Computed values

formula  system  functional  density of states N(E) averaged over approximately EF ± 0.4 eV [states/eV per atom]  degree of spin polarisation around EF [%]  total magnetic moment per cell [μ_B]  largest on-site spin moment [μ_B]
chi-WCo3  Sn atom occupying a Co lattice site (Sn_Co), 1 out of 18  r2SCAN+rVV10  0.641  8.94  9.004  1.077